Simulation summary

Calculations on a neutral Ba interstitial (Ba_i) in orthorhombic BaBr2 (space group Pnma) (24-atom cell) with B3LYP yield a calculated widest gap in the density of states around EF of 4.816 eV.